Computed values

Pd2Al3 (P-3m1), interstitial O, having pushed one Pd off its site | PBEsol + defect scattering theory (remark: not checked against measurements; less reliable, as a host atom has left its site) | isotropic average of the dilute-limit defect resistivity per at.%: 27.9 μΩ cm per at.%
Al3Sc (Pm-3m), interstitial O next to a vacancy of Al, in a hole beside the vacant site | PBEsol + defect scattering theory (remark: not checked against measurements) | specific residual resistivity (dilute limit): 19.6 μΩ cm per at.%
cubic Rh1 Si1 (P2_13), added Si atom, on a Rh site, having kicked out the Rh atom | RPBE + defect scattering theory (remark: not checked against measurements; only the initial slope, as a whole at.% may add far less; may not be converged with the cell's size; a host atom left its site as it relaxed) | specific residual resistivity (dilute limit): 549 μΩ cm per at.%
cubic Al2 Ca1 (Fd-3m), vacancy-oxygen pair (V_{Al}–O_{i}) | RPBE + defect scattering theory (remark: not checked against measurements) | specific residual resistivity (dilute limit): 23.8 μΩ cm per at.%
orthorhombic Al1 Cu3 (Pmmn), C at a vacancy of Cu near Cu on Al's site, with b the longer of the a and b axes | LAK + defect scattering theory (remark: not checked against measurements; another form has nearly the same energy) | isotropic average of the dilute-limit defect resistivity per at.%: 13.3 μΩ cm per at.%
orthorhombic Al3 Ni5 (Cmmm), O at a vacancy of Ni near Ni on Al's site, replacing one 2b Al atom, with the a axis shorter than b | r2SCAN + defect scattering theory (remark: not checked against measurements; probably only metastable against splitting into two defects; another form has nearly the same energy; it's magnetic in only some functionals) | isotropic average of the dilute-limit defect resistivity per at.%: 39.3 μΩ cm per at.% | Δρ0,a/c in the dilute limit: 31.2 μΩ cm per at.% | dρ_0,b/dc (c → 0): 53.4 μΩ cm per at.% | Δρ0,c per at.% in the dilute limit: 33.3 μΩ cm per at.%
tetragonal Al3 Zr1 (I4/mmm), vacancy-carbon pair (V_{Al}–C_{i}), vacancy on the 4d Al site, in a hole beside the vacant site, D023 structure | LAK + defect scattering theory (remark: not checked against measurements) | isotropic average of the dilute-limit defect resistivity per at.%: 28.1 μΩ cm per at.%
monoclinic Al1 Cu1 (C2/m), F at a vacancy of Cu near Cu on Al's site, replacing one 4i Al atom whose nearest neighbor is Cu at 2.43 Å, cell with β = 125° | r2SCAN + defect scattering theory (remark: not checked against measurements; less reliable, as a host atom has left its site) | isotropic average of the dilute-limit defect resistivity per at.%: 20.0 μΩ cm per at.% | Δρ0,a/c in the dilute limit: 23.9 μΩ cm per at.% | dρ_0,b/dc (c → 0): 17.9 μΩ cm per at.% | Δρ0,c per at.% in the dilute limit: 17.1 μΩ cm per at.%
cubic Ni1 Si2 (Fm-3m), added Co atom, on a Ni site, having kicked out the Ni atom | PBEsol + defect scattering theory (remark: not checked against measurements; the real crystal may never be dilute in its defects; less reliable, as a host atom has left its site) | specific residual resistivity (dilute limit): 11.3 μΩ cm per at.%
orthorhombic Pt1 Si1 (Pnma), C at a vacancy of Pt near Pt on Si's site | LAK + defect scattering theory (remark: not checked against measurements; the crystal distorts easily, so it may depend on the cell; may depend on the cell's size) | isotropic average of the dilute-limit defect resistivity per at.%: 63.6 μΩ cm per at.%
orthorhombic Si2 Zr1 (Cmcm), added P atom, on a Si site, having kicked out the Si atom | LAK + defect scattering theory (remark: not checked against measurements; a host atom left its site as it relaxed) | isotropic average of the dilute-limit defect resistivity per at.%: 69.4 μΩ cm per at.%
hexagonal Si3 Ti5 (P6_3/mcm), O at a vacancy of Si near Si on Ti's site, substituting one 4d Ti atom | PBEsol + defect scattering theory (remark: not checked against measurements; only the initial slope, as a whole at.% may add far less; probably only metastable against splitting into two defects) | isotropic average of the dilute-limit defect resistivity per at.%: 115 μΩ cm per at.%
orthorhombic Al1 Zr1 (Cmcm), vacancy-nitrogen pair (V_{Zr}–N_{i}), in a hole beside the vacant site | LAK + defect scattering theory (remark: not checked against measurements; another form has nearly the same energy) | isotropic average of the dilute-limit defect resistivity per at.%: 52.3 μΩ cm per at.%
trigonal Al3 Ni2 (P-3m1), N at a vacancy of Ni near Ni on Al's site, replacing one 1a Al atom | r2SCAN + defect scattering theory (remark: not checked against measurements) | isotropic average of the dilute-limit defect resistivity per at.%: 37.0 μΩ cm per at.% | Δρ0,a/c in the dilute limit: 31.1 μΩ cm per at.% | Δρ0,c per at.% in the dilute limit: 48.8 μΩ cm per at.%
orthorhombic Al3 Ni1 (Pnma), vacancy-oxygen pair (V_{Al}–O_{i}), V_Al on the 8d site | RPBE + defect scattering theory (remark: not checked against measurements; only metastable, as the same atoms are lower as a pair; another form has nearly the same energy) | isotropic average of the dilute-limit defect resistivity per at.%: 36.5 μΩ cm per at.%
rhombohedral Ca1 Si2 (R-3m), vacancy-nitrogen pair (V_{Ca}–N_{i}), in a hole beside the vacant site | r2SCAN + defect scattering theory (remark: not checked against measurements; less reliable, as a host atom has left its site; probably only metastable against splitting into two defects) | isotropic average of the dilute-limit defect resistivity per at.%: 67.9 μΩ cm per at.% | Δρ0,a/c in the dilute limit: 46.5 μΩ cm per at.% | Δρ0,c per at.% in the dilute limit: 111 μΩ cm per at.%